When an O atom (neighbours Ga at 1.85 Å (which has 4 O), Ga at 1.86 Å (4 O), Ga at 1.96 Å (5 O); 3.0 Å from the defect) at an O vacancy (charge +2; the missing O was bonded to 3 Ga; nearest metals Ga at 2.2 Å, Ga at 2.6 Å, Ga at 2.6 Å, Ga at 3.1 Å and Ga at 3.2 Å) in amorphous In-Ga-O with In:Ga = 1:2 is calculated with r2SCAN with a full core hole (remark: such values missed their lab check; a learned potential made the glass; includes a lasting rearrangement of the glass), the O K-edge NEXAFS onset shift referenced to the same atom without the defect is -0.31 eV and the ΔE_centroid (O K-edge XAS, relative to the same atom without the defect) is 0.04 eV.
We ran LAK with a full core hole on r2SCAN geometries on an O atom (of a hydroxyl; neighbours Ga at 1.88 Å (which has 4 O), In at 2.18 Å (6 O); H at 0.997 Å; 1.0 Å from the defect) at interstitial H (charge +1; as a hydroxyl; nearest metals Ga at 2.3 Å, In at 2.5 Å, In at 2.8 Å, In at 3.1 Å and Zn at 3.2 Å) in a-InGaZnO4 obtained at a quenching rate of 3 K ps⁻¹ (remark: such values missed their lab check; a learned potential made the glass) and found that its O K-edge NEXAFS onset shift referenced to the same atom without the defect is 1.71 eV and its ΔE_centroid (O K-edge XAS, relative to the same atom without the defect) is 1.25 eV.